We ran LDA on monoclinic Sc₆Se₅S (C2/m) and found that its density of states within about 0.4 eV of the Fermi level is 0.382 states/eV per atom.

When a Co atom occupying a Ga lattice site in tetragonal Zn₃GaO₄ (I4̄2m) (1 in 4) is calculated with PBEsol, the density of states within about 0.4 eV of the Fermi level is 0.164 states/eV per atom, the spin polarisation near the Fermi level is -47.45 %, the net spin moment of the cell is 2.745 μB and the largest spin moment on one atom is 2.272 μB.

We ran r²SCAN+SOC on VW5Mo6 (Immm) and found that its density of states within about 0.4 eV of the Fermi level is 0.465 states/eV per atom.

When a Ta atom occupying a Zr lattice site in B33 ZrAl (1 in 12) is calculated with r²SCAN+SOC, the density of states within about 0.4 eV of the Fermi level is 0.631 states/eV per atom.

When a neutral vacancy on the Mg sublattice (site 2 of 3) in tetragonal SrMg₆Al₂ (P4/mmm) (72-atom cell) is calculated with PBEsol, the density of states within about 0.4 eV of the Fermi level is 0.473 states/eV per atom.

When a neutral H interstitial in tetragonal La₂TiIr₄Ge₃ (P4̄m2) (30-atom cell) is calculated with PBEsol, the density of states within about 0.4 eV of the Fermi level is 0.657 states/eV per atom.

We ran HSE06+D3(BJ) on trigonal Hf₃Se₄Te₂ (P3m1) and found that its density of states within about 0.4 eV of the Fermi level is 0.096 states/eV per atom.

We ran r2SCAN on Cd substituting for Al in ZrAl2Si (I4/mmm) (1 in 18) and found that its density of states within about 0.4 eV of the Fermi level is 0.335 states/eV per atom.